With strained cells' levels (r2SCAN, without spin-orbit coupling), we obtain for InGa2N3 [Cmc21] an electron DP constant of 4.9 eV.
Calculations on Ag2CdSiTe4 [I-42m] with strained cells' levels (r2SCAN, without spin-orbit coupling) yield an electron DP constant of 5.3 eV.
Calculations on K2ZnTe2 [#72] with strained cells' levels (r2SCAN, without spin-orbit coupling) yield an electron DP constant of 1.2 eV.
With strained cells' levels (r2SCAN, without spin-orbit coupling), we obtain for LiZn2F5 [#15] (temperature: 900, bands: hse06, carriers: electrons, doping: 19) an electron DP constant of 3.1 eV.
With strained cells' levels (r2SCAN, without spin-orbit coupling), we obtain for SbSiTe3 [R-3] an electron DP constant of 4.6 eV.
Calculations on Y3InS6 [#146] with strained cells' levels (r2SCAN, without spin-orbit coupling) yield an electron DP constant of 0.5 eV.
With strained cells' levels (r2SCAN, without spin-orbit coupling), we obtain for YScSe3 [#62] (temperature: 600, bands: hse06, carriers: electrons, doping: 19) an electron DP constant of 1.4 eV.
With strained cells' levels (r2SCAN, without spin-orbit coupling), we obtain for CuCd2AlS4 [#82] an electron DP constant of 4.9 eV.
Calculations on BaIn4Se7 [#31] with strained cells' levels (r2SCAN, without spin-orbit coupling) yield an electron DP constant of 1.5 eV.
Calculations on wurtz-stannite Cu2MgSiSe4 with strained cells' levels (r2SCAN, without spin-orbit coupling) yield an electron DP constant of 5.8 eV.
Calculations on AgInS2 [P-4m2] with strained cells' levels (r2SCAN, without spin-orbit coupling) yield an electron DP constant of 4.2 eV.
With strained cells' levels (r2SCAN, without spin-orbit coupling), we obtain for HfH2S [#160] an electron DP constant of 3.2 eV.